Simulation summary

Pb2HgS2Se (P-3m1) by optB88-vdW → heat of formation -0.45 eV atom⁻¹
SnTiNb₂S₈ (P1̄, no. 2) by vdW-DF2 → heat of formation -1.03 eV atom⁻¹
Cu2In (Fd-3m) by HSE06 hybrid DFT → heat of formation -0.05 eV atom⁻¹ [measured: Cu2In (η, P63/mmc): formation enthalpy -0.0829 eV/atom]
AlLiSi₂O₆ (C222, no. 21) by r2SCAN meta-GGA → heat of formation -3.08 eV atom⁻¹ [measured: Li2Al2Si4O12 (phase not stated): formation enthalpy -6036.7 kJ/mol, or -3.1283 eV/atom (298 K)]
Al₄Pt₄V₃Ta (P4̄3m, no. 215) by PET-OMat-S (machine-learned potential) → heat of formation -0.58 eV atom⁻¹
GaMg₇ (P6̄m2, no. 187) by DFT (PBEsol) → heat of formation -0.03 eV atom⁻¹
PtLaGe₂Si (I4mm, no. 107) by r2SCAN+rVV10 → heat of formation -0.84 eV atom⁻¹
AlGa₄AgTe₈ (P4̄2m, no. 111) by r2SCAN+SOC → heat of formation -0.40 eV atom⁻¹
Mg₂RbCsSb₂ (P4mm, no. 99) by r2SCAN meta-GGA → heat of formation -0.73 eV atom⁻¹
Ga5SbAs4 (I-4m2) by DFT (PBEsol) → heat of formation -0.26 eV atom⁻¹
MgB₂C₂ (Pnnm, no. 58) by RPA@r2SCAN → heat of formation -0.24 eV atom⁻¹
WRe3S6Te2 (P3m1) by optB86b-vdW (remark: doubtful: it includes the strain energy of another functional's geometry) → heat of formation -0.33 eV atom⁻¹
HgZnSn2Bi4 (I-4) by DFT (PBEsol) → heat of formation 0.13 eV atom⁻¹
Hf₂H₄SeS₃ (Cm, no. 8) by HSE06+D3(BJ) → heat of formation -1.04 eV atom⁻¹
MgZnPoTe (Cc) by SCAN (remark: doubtful: it includes the strain energy of another functional's geometry) → heat of formation -0.55 eV atom⁻¹
Cu₃Ti (Fm3̄m, no. 225) by DFT (PBEsol) → heat of formation -0.08 eV atom⁻¹